Crystal; Symmetry; Case; Method; Remark; Bulk resistivity × MFP, c direction [10⁻¹⁶ Ω m²]
trigonal Pb3Pd2; No. 164; -; DFT-PBEsol; -; 11.66
tetragonal Cu3NiRu; No. 107; -; DFT-PBE; doubtful; 19.29
IrO2; P42/mnm; at 4 GPa; DFT-PBEsol; -; 15.23
trigonal PtTe2; No. 164; -; vdW-DF-cx; -; 16.98
tetragonal TlNi2Se2; No. 139; -; DFT-PBE; -; 21.54
tetragonal NbTaTiN3; No. 107; -; DFT-PBEsol; -; 6.205
tetragonal RhLaGe3; No. 107; -; DFT-PBEsol; -; 18.73
hexagonal TaC; No. 189; using the TaN cell parameters; DFT-PBE; -; 9.467
HfNbMo2C2; P3m1; -; DFT-PBEsol; -; 29.39
trigonal BiInCuAu; No. 156; -; DFT-PBEsol; -; 14.09
hexagonal close-packed Cd; -; -; DFT-PBE; -; 12.36
hexagonal close-packed Ru; -; -; DFT-PBEsol; -; 3.771
tetragonal Co2NiSi3; No. 123; using the RuCo2Si3 cell parameters; DFT-PBEsol; -; 18.80
hexagonal TaP; No. 187; -; DFT-PBEsol; -; 39.71
hexagonal CuBi; No. 194; -; DFT-PBE; -; 8.977
tetragonal SiPdGe; No. 129; -; DFT-PBE; -; 7.637